Compound; Case; Functional; Remark; Height of the +2/+1 charge-state transition level above the valence band maximum of monoclinic HfO2 [eV]
an O vacancy with added H near the interface of monoclinic HfO2(001) on amorphous SiO2; 0.8 Å into the monoclinic HfO2 from interface 2; HSE06; "one site in one model; a metastable level; the passivant doesn't stay bonded at the defect; includes a wider rearrangement of the stack; this method missed its lab check"; 2.17